DFT results

crystal, symmetry, case, method, 240 nm refractive index (RI) of the film, thin-film extinction coefficient (k) at λ = 240 nm
delafossite CuCoO2, R-3m, "gap: HSE06, wavelength: 240, period: 100, width: 30, height: 150", "r2SCAN+U with the gap of HSE06, with independent particles", 2.76, 1.79